{"compound": "single Mn adatom at an A step (with a square microfacet) of Mg(0001)", "method": "transition-state theory on RPBE with r²SCAN+rVV10's prefactor", "remark": "the same calculation in r2SCAN+rVV10 missed its lab check on barriers; the adatom is metastable, as it's lower once it enters or rearranges the surface", "hopping rate per path along the step edge, at its foot, at 25 °C [s⁻¹]": 9.5e+06, "hopping rate per path along the step edge, at its foot, at 100 °C [s⁻¹]": 1.2e+08, "hopping rate per path along the step edge, at its foot, at 250 °C [s⁻¹]": 2.2e+09, "hopping rate per path along the step edge, at its foot, at 400 °C [s⁻¹]": 1.1e+10}
{"compound": "adsorbed In monomer at a type-B step (triangular microfacet) on Hf(0001)", "method": "transition-state theory on PBEsol", "remark": "the same calculation in r2SCAN+rVV10 missed its lab check on barriers", "hopping rate per path along the step edge, at its foot, at 25 °C [s⁻¹]": 1.8e+07, "hopping rate per path along the step edge, at its foot, at 100 °C [s⁻¹]": 1.8e+08, "hopping rate per path along the step edge, at its foot, at 250 °C [s⁻¹]": 2.4e+09, "hopping rate per path along the step edge, at its foot, at 400 °C [s⁻¹]": 1e+10}